Calculated properties

[vdW-DF] AlCuCo, (100)-oriented film, thickness ≈ 7 Å, Ti substituted for the outermost Al: net spin moment = 0.13 μB/atom
[optB88-vdW] Si6CGe5 [P3m1], V substituting for Si (site 6 of 6), 1 in 18 (remark: doubtful: it includes the strain energy of another functional's geometry): substitution energy E_sub = 2.31 eV